DFT results

r²SCAN+rVV10 shifted to the HSE06 gap gives K3LiCe3S8 (space group R-3m) a calculated E$_{onset}$ − E$_{g}$ of 0.15 eV, a photon energy hν at the 10 per micron onset of direct absorption of 2.54 eV, a linear absorption coefficient (direct transitions, 589 nm) of 3.5 per μm and an ideal solar cell efficiency for a 0.5 μm thick absorber with direct absorption only of 20.2 %.
r²SCAN shifted to the HSE06 gap+SOC gives triclinic TaTe$_{4}$I (space group P$\bar{1}$, #2) a calculated E$_{onset}$ − E$_{g}$ of 0.09 eV, a photon energy hν at the 10 per micron onset of direct absorption of 0.90 eV, a linear absorption coefficient (direct transitions, 589 nm) of 34 per μm and an ideal solar cell efficiency for a 0.5 μm thick absorber with direct absorption only of 18.1 %.
r²SCAN shifted to the HSE06 gap+SOC gives orthorhombic Ca$_{2}$MgBiSb (space group Cmc2$_{1}$, #36) a calculated E$_{onset}$ − E$_{g}$ of 0.95 eV, a photon energy hν at the 10 per micron onset of direct absorption of 2.04 eV, a linear absorption coefficient (direct transitions, 589 nm) of 12 per μm and an ideal solar cell efficiency for a 0.5 μm thick absorber with direct absorption only of 5.2 %.
r²SCAN+U shifted to the HSE06 gap predicts that orthorhombic Ti$_{3}$O$_{4}$ (space group Fmm2, #42) has a calculated E$_{onset}$ − E$_{g}$ of 0.88 eV, a photon energy hν at the 10 per micron onset of direct absorption of 1.73 eV, a linear absorption coefficient (direct transitions, 589 nm) of 76 per μm and an ideal solar cell efficiency for a 0.5 μm thick absorber with direct absorption only of 10.7 %.
r²SCAN+rVV10 shifted to the HSE06 gap predicts that WMoTeSe3 (space group P3m1) has a calculated E$_{onset}$ − E$_{g}$ of 0.53 eV, a photon energy hν at the 10 per micron onset of direct absorption of 1.75 eV, a linear absorption coefficient (direct transitions, 589 nm) of 16 per μm and an ideal solar cell efficiency for a 0.5 μm thick absorber with direct absorption only of 17.6 %.
r²SCAN+U shifted to the HSE06 gap gives triclinic Lu$_{2}$MgCrO$_{6}$ (space group P$\bar{1}$, #2) a calculated E$_{onset}$ − E$_{g}$ of 0.10 eV, a photon energy hν at the 10 per micron onset of direct absorption of 3.47 eV, a linear absorption coefficient (direct transitions, 589 nm) of 0.00 per μm and an ideal solar cell efficiency for a 0.5 μm thick absorber with direct absorption only of 8.1 %.
r²SCAN+rVV10 shifted to the HSE06 gap gives trigonal C$_{4}$H$_{12}$Cl$_{9}$NW$_{3}$ (space group P$\bar{3}$m1, #164) a calculated E$_{onset}$ − E$_{g}$ of 0.02 eV, a photon energy hν at the 10 per micron onset of direct absorption of 2.57 eV, a linear absorption coefficient (direct transitions, 589 nm) of 0.38 per μm and an ideal solar cell efficiency for a 0.5 μm thick absorber with direct absorption only of 21.1 %.
r²SCAN+rVV10 shifted to the HSE06 gap predicts that KNaZrSe3 (space group C2/c) has a calculated E$_{onset}$ − E$_{g}$ of 0.28 eV, a photon energy hν at the 10 per micron onset of direct absorption of 2.77 eV, a linear absorption coefficient (direct transitions, 589 nm) of 0.00 per μm and an ideal solar cell efficiency for a 0.5 μm thick absorber with direct absorption only of 11.6 %.